Calculated properties

- Ba2MgSe3 (Pnma), at 300 K: r2SCAN+rVV10 frequency below which heat is carried (50%) 39 cm-1, frequency below which heat is carried (90%) 95 cm-1
- NbSiO4 (#141), calculated at 600 K: DFT-r2SCAN frequency below which heat is carried (50%) 112 cm-1, frequency below which heat is carried (90%) 280 cm-1
- RuSbO4 (#14), calculated at 300 K: DFT-r2SCAN frequency below which heat is carried (50%) 99 cm-1, frequency below which heat is carried (90%) 217 cm-1
- Li2ZrTeO6 (#146), calculated at 600 K: DFT-r2SCAN frequency below which heat is carried (50%) 83 cm-1, frequency below which heat is carried (90%) 214 cm-1